Simulation summary

compound & space group & theory & result \\
\hline
RbCa2NpO6 & R3, No. 146 & r²SCAN & calculated minimum vertical gap between the valence and conduction bands 1.61 eV; calculated SOC-corrected band gap 1.31 eV \\
Ti3Ir4Al8 & Fm-3m & r²SCAN & avg. Bader charge (Ti) 1.37 e; avg. Bader charge (Ir) -4.78 e; avg. Bader charge (Al) 1.88 e \\
Ta3Ru4 & Pnma, No. 62 & r²SCAN & DOS at EF 0.53 per eV per atom \\
La8CoRuPd2 & P2/m, No. 10 & r²SCAN & avg. Bader charge (La) 0.93 e; avg. Bader charge (Co) -1.79 e; avg. Bader charge (Ru) -2.03 e; avg. Bader charge (Pd) -1.82 e \\
Sc4CoPd2Ag & R-3m & r²SCAN & Ag 4d electron count per atom (filled states) 9.7; centroid of the occupied Ag 4d PDOS (EF = 0) -5.61 eV \\
LuH2Br & R-3m, No. 166 & r2SCAN+rVV10 & average volume per atom 14.5 A^3/atom \\
Ag2SnSe2 & R-3m, No. 166 & r²SCAN & calculated electronic band gap 0.00 eV \\
Tl2UCl4F2 & C2/m & r2SCAN+rVV10 & E_hull 26 meV/atom; E_coh 4.23 eV atom⁻¹; crystal density 6.04 g/cm³; formation energy with SOC -2.221 eV atom⁻¹ \\
CsH3 & Cmcm, No. 63 & r²SCAN & Cs 5p electron count per atom (filled states) 6.0; centre of gravity of the occupied Cs 5p states with respect to the top of the valence band -8.41 eV; H 1s electron count per atom (filled states) 1.2; centre of gravity of the occupied H 1s states with respect to the top of the valence band -3.98 eV \\
PbO2 & I4/m & r²SCAN & Pugh's ductility index (B/G) 4.64; P-wave velocity VP 3.57 km/s; shear sound velocity 1.46 km/s; mean acoustic wave velocity 1.65 km/s; Debye temperature 189 K; amorphous limit of the lattice thermal conductivity 0.53 W/mK \\
TlBa2AcO5 & Cmc21, No. 36 & r2SCAN shifted to the HSE06 gap & long-wavelength limit of the optical refractive index n∞ 2.02; high-frequency dielectric constant ε∞ 4.09; index of refraction n for 589 nm light 2.12; long-wavelength birefringence 0.021; birefringence at a wavelength of 589 nm 0.026; direct absorption edge (α = 1 μm⁻¹) 2.72 eV \\
V2WSe6 & C2/m, No. 12 & r2SCAN+rVV10 & average volume per atom 20.8 A^3/atom \\
CdScO(AsO4) & C2/c, No. 15 & r²SCAN & avg. Bader charge (Cd) 1.38 e; avg. Bader charge (Sc) 2.15 e; avg. Bader charge (As) 2.83 e; avg. Bader charge (O) -1.27 e \\
K3U3GeS8 & R-3m, No. 166 & r2SCAN+rVV10 & average volume per atom 27.4 A^3/atom \\
C15H10MnO7 & C2/c, No. 15 & HSE06 & calculated electronic band gap 2.59 eV \\
CaAc2VO6 & P21/c, No. 14 & HSE06 & calculated minimum vertical gap between the valence and conduction bands 2.84 eV; calculated SOC-corrected band gap 2.82 eV \\